According to PBEsol ΔSCF on r²SCAN+rVV10 geometries, a surface Si atom (bonded to 2 Si, and to F and N of the adsorbate; 0.4 Å below the adsorbate-free surface's top heavy atom) beside reacted NF3 (split into N (on Si) and 3 × F (on Si)) on bare Si(100), with buckled dimers (p(2×2)) (coverage 0.85 per nm²) (remark: other products may be lower) has an E_B(Si 2p3/2) (adsorbate-free surface E_vac = 0, calibrated to one experimental line) of 105.79 eV and a Si 2p3/2 core-level shift with respect to the substrate line of 1.45 eV.